First-principles data

Crystal, Symmetry, Method, a-axis length [Å], b-axis length [Å], Lattice constant c [Å], Density [g/cc], Average nearest-neighbor distance ⟨d_NN⟩ [Å], Lattice parameter β (conventional cell) [degrees], experimental value
SnO2, C2/m, r2SCAN meta-GGA, 5.925, 8.845, 5.579, 5.956, 2.041, 120.4, SnO2 (P42/mnm): density = 6.95 g/cm³ (298 K)